First-principles data

According to transition-state theory on optB88-vdW//r2SCAN+rVV10, the reaction [C2H3O2]* + Ru(EtCp)(NC4H4) → EtCp* + [C2H3O2]Ru(NC4H4) (Ru(EtCp)(NC4H4) = (ethylcyclopentadienyl)(pyrrolyl)ruthenium) at a full inhibitor layer of acetic acid (bound by AcOH + NH2* → C2H3O2* + NH3; 4.3 per nm²), less one molecule per cell, on NH2/NH-terminated amorphous Si3N4 (4.3 NH2/nm², 4.3 NH/nm²) (at a gas pressure of 10 Pa, in a 1.16 nm² simulation cell) (remark: not checked against measurements; from a constrained structure, not a true saddle; its edge-sharing tetrahedra may be unusually reactive; one patch of a glass that a learned potential made; the slab has a lower form; with estimated vibrations) has a log k (base 10, k in s⁻¹) for the surface reaction from the adsorbed state at 250 °C of -36.7.
At the PBEsol ΔSCF on r2SCAN+rVV10 geometries level, a Cl atom (bonded to Ir of the surface) of reacted HCl (split into Cl (on Ir) and H (on Ir)) on (2×2)-O_fcc/Ir(111) at θ_O = 0.25 (surface coverage 0.98 nm⁻²) (remark: not checked against measurements; other products may be lower) shows a BE(Cl 2p3/2) + Φ(adsorbate-free surface) − BE(Cl 2p3/2, Cl bonded to H in HCl gas) of -4.64 eV.
At the r2SCAN meta-GGA level, interstitial W in wurtzite GaN in P63mc (net spin 2 μB at charge +2 and 1 μB at charge +1, in a metastable form at charge +1) (remark: such barriers missed their lab check, and real ones can be far lower) shows a ΔEb for hole capture, q = +1 (classical, from potential energy curves along the configuration coordinate) of 1.57 eV.
According to PBE0-D3(BJ), the gas-phase reaction FeCpEt(CO)2 → FeCpEt(CO) + CO (remark: this method missed its lab check; a ground state's spin is unsure) has a reaction enthalpy for bond cleavage at 298 K of 137.5 kJ/mol and a ΔS of reaction at T = 298 K and p = 1 bar of 148 J/(mol K).